hybrid DFT (HSE06) predicts that SrLaAgIn(110) in F4̄3m, cubic (11.0 Å thick) has an electron work function of 2.95 eV.
HSE12s predicts that Al substituting for Ni in NbNiB2 in Pnma (25% Al) has a mean density of states in a window of roughly ±0.4 eV centred on EF of 0.206 states/eV per atom.